Computed values

| Crystal | Space group | Functional | Result |
|---|---|---|---|
| monoclinic Ni$_{3}$Ge$_{3}$V$_{2}$O$_{12}$ | C2/m | r2SCAN+U | density 5.50 g/cm³; energy above competing phases 23 meV/atom |
| cubic Y$_{15}$ThN$_{16}$ | Im$\bar{3}$m | r2SCAN | density 6.25 g/cm³; energy above competing phases -2 meV/atom; cohesive energy 6.46 eV/atom; states at Fermi level 0.08 per eV per atom |
| Ba3O2(SO4) | Cmc21 | r2SCAN | density 4.53 g/cm³; energy above competing phases 44 meV/atom; cohesive energy 5.14 eV/atom |
| orthorhombic V$_{3}$Pd$_{22}$In$_{7}$ | Fmmm | r2SCAN | density 10.83 g/cm³; cohesive energy 4.23 eV/atom; states at Fermi level 0.452 per eV per atom |